Computed values

Crystal, Space group, Method, Total magnetic moment per atom [Bohr magnetons per atom]
tetragonal PaC, I4_1md, r²SCAN, 0.0
orthorhombic Cs2AgNbTe4, Fddd, r2SCAN+rVV10, 0.0